Simulation summary

[r2SCAN] AgHf2O3(BO3) (Pc): formation energy = -2.8 eV/atom
[r²SCAN+rVV10] Ga3P4 (P1), no spin: density = 4.03 g/cm³, cohesive energy = 3.73 eV/atom, states at Fermi level = 0.075 per eV per atom
[r²SCAN+rVV10] BrCl7Re2 (P21/c, monoclinic): formation energy = -0.8 eV/atom
[G0W0 from r²SCAN (with r²SCAN's spin-orbit coupling added)] BF3O4Te2 (Pc, monoclinic): calculated least direct gap by G0W0 with spin-orbit coupling = 6.07 eV, calculated excess of the least direct gap over the band gap by G0W0 with spin-orbit coupling = 0.10 eV
[r2SCAN] Nb5O23Tc3 (R3, rhombohedral): formation energy = -2.2 eV/atom
[r2SCAN] BN3Zn3 (R3c, rhombohedral): density = 5.32 g/cm³, energy above competing phases = 79 meV/atom, cohesive energy = 3.90 eV/atom
[r²SCAN+U] CuGeLiMnO4 (I-4, tetragonal) (remark: the magnetic order is undecided): magnetic moment = 0.0 μB/atom
[AFQMC on cohesion (against r²SCAN)] In2O7Ti2 (C2/m, monoclinic): correction by AFQMC to the cohesive energy = -0.08 eV per atom